Computed values

Compound, Symmetry, System, Method, Result
rhombohedral NpZrC2, R-3m, -, r2SCAN meta-GGA, largest atomic moment 2.45 μB; magnetisation 0.00 T; size of the spin polarisation at Fermi level 0.00 %; lead of parallel spins over the best other order -22 meV per magnetic atom
orthorhombic ZnAlP3, Pnn2, -, HSE06 hybrid DFT, theoretical least direct gap 1.97 eV
Ba16CuAl6TaSb8S40, Cm, -, HSEsol, theoretical band gap with spin-orbit coupling 1.70 eV; density 4.25 g/cm³; energy above competing phases 17 meV/atom
rhombohedral Hg3Bi2Sb2, R-3m, -, the RPA on formation and cohesion (on r2SCAN's orbitals), formation energy by the RPA 0.04 eV per atom; cohesive energy by the RPA 1.63 eV per atom
Na5WSbSe8, Fdd2, -, "PET-MAD corrected by r2SCAN+rVV10, by classical dynamics", "activation energy of Na's diffusion with 2% of its sites empty, in dynamics under a potential corrected by DFT 0.23 eV; log10 of Na's tracer diffusion coefficient (or its upper limit) at 600 K with 2% of its sites empty, in dynamics under a potential corrected by DFT -5.35 cm²/s; log ionic conductivity of Na (or its upper limit) at 600 K with 2% of its sites empty -0.36 log₁₀ of S/cm"
monoclinic CaMg(O2)2, C2, -, HSE06 hybrid DFT, theoretical band gap 5.01 eV
BaO, I41md, (110) surface, r2SCAN meta-GGA, surface energy 0.57 J/m2
orthorhombic Rb2MgS2, Ibam, -, HSE06 hybrid DFT, theoretical least direct gap 4.06 eV